Calculations on Ni₂CuAl₂ (C2/c, monoclinic) with r2SCAN yield a mean Bader atomic volume of nickel of 16.1 Å³, a mean Bader atomic volume of copper of 14.2 Å³ and a mean Bader atomic volume of aluminum of 6.4 Å³.

Calculations on Ba₃In₂TeO₉ (Immm, orthorhombic) with r2SCAN yield a mean Bader atomic volume of barium of 22.3 Å³, a mean Bader atomic volume of indium of 11.1 Å³, a mean Bader atomic volume of tellurium of 8.4 Å³ and a mean Bader atomic volume of oxygen of 13.4 Å³.